Simulation summary

| Formula | System | Method | Remark | Thermochemical threshold energy at 0 K [eV] |
|---|---|---|---|---|
| gas-phase electron-impact dissociative ionization RhBr(CO)2 + e⁻ → CO⁺ + RhBr(CO) + 2e⁻ | - | ωB97M-V//ωB97X-D3(BJ) | not checked against measurements | 15.85 |
| dissociative electron capture by gaseous BH2F to give BH2 + F⁻ | - | CCSD(T)//ωB97X-D3(BJ) | not checked against measurements | 3.92 |
| gas-phase dissociative electron attachment e⁻ + Mg(SMe)2 → Mg(SMe)⁻ + SMe | - | PBE0-D3(BJ)//ωB97X-D3(BJ) | not checked against measurements | 1.73 |
| gas-phase EI fragmentation pathway BiOCl + e⁻ → BiCl + O⁺ + 2e⁻ | - | B2GP-PLYP-D3(BJ)//ωB97X-D3(BJ) | not checked against measurements | 17.19 |
| dissociative electron capture by gaseous WH6 to give WH5⁻ and atomic hydrogen | - | PBE0-D3(BJ)//ωB97X-D3(BJ) | not checked against measurements | 1.34 |
| gas-phase dissociative electron attachment e⁻ + Zr(OMe)4(OH2) → Zr(OMe)4⁻ + H2O | - | B2GP-PLYP-D3(BJ)//ωB97X-D3(BJ) | not checked against measurements | 1.00 |
| gas-phase dissociative ionization e⁻ + MoCl5(NHMe2) → MoCl4(NHMe2) + Cl⁺ + 2 e⁻ | - | B2GP-PLYP-D3(BJ)//ωB97X-D3(BJ) | not checked against measurements | 14.85 |
| gas-phase ion-pair formation e⁻ + SiMe3(NH2) → SiMe2(NH2)⁺ + CH3⁻ + e⁻ | - | PBE0-D3(BJ)//ωB97X-D3(BJ) | not checked against measurements | 9.54 |
| gas-phase electron-impact dissociative ionization CoO(OH)2 + e⁻ → OH⁺ + CoO(OH) + 2e⁻ | - | CCSD(T)//ωB97X-D3(BJ) | not checked against measurements; some of this molecule's thresholds have a large triples correction | 15.34 |
| dissociative electron capture by gaseous SiFBr to give SiF + Br⁻ | - | B2GP-PLYP-D3(BJ)//ωB97X-D3(BJ) | not checked against measurements | 0.63 |
| dissociative ionization of gas-phase TiOBr by electron impact to give TiBr⁺ + O + 2e⁻ | - | ωB97M-V//ωB97X-D3(BJ) | not checked against measurements; unsure, as CCSD(T) disagrees | 13.81 |
| gas-phase DEA channel As(NH2) + e⁻ → As⁻ + NH2 | - | PBE0-D3(BJ)//ωB97X-D3(BJ) | not checked against measurements; a ground state's spin is unsure | 1.85 |
| the gas-phase ion-pair formation e⁻ + CF3COF → CF2CFO⁺ + F⁻ + e⁻ | parent molecule: trifluoroacetyl fluoride | r2SCAN-D4//ωB97X-D3(BJ) | not checked against measurements | 11.14 |
| gas-phase electron-impact dissociative ionization RhCl2(NH2) + e⁻ → NH2⁺ + RhCl2 + 2e⁻ | - | B2GP-PLYP-D3(BJ)//ωB97X-D3(BJ) | not checked against measurements; a ground state's spin is unsure | 13.55 |
| gas-phase dissociative electron attachment e⁻ + BMeF → BF + CH3⁻ | - | CCSD(T)//ωB97X-D3(BJ) | not checked against measurements | 1.93 |
| gas-phase TeO⁺ production via e⁻ + TeO(OH) → TeO⁺ + OH + 2e⁻ | - | PBE0-D3(BJ)//ωB97X-D3(BJ) | not checked against measurements | 12.11 |